{"compound": "TaNiGa", "system": "slab model of the (110) surface, roughly 12 angstroms thick", "method": "HSE06", "vacuum work function [eV]": 4.37}